Calculated properties

We ran r²SCAN+rVV10 with HSE06 band edges on Zn(0001)/ML MoSSe (Se side down) (remark: this method failed a lab check: a barrier's change between two contacts, against spectra) and found that its electron barrier is 0.633 eV and its hole barrier is 1.31 eV.
We ran r²SCAN+rVV10 with HSE06 band edges on body-centered cubic Nb(110) on a tetragonal MgF$_{2}$(110) substrate (remark: this method failed a lab check: a barrier's change between two metals on one substrate) and found that its electron barrier is 2.49 eV and its hole barrier is 7.14 eV.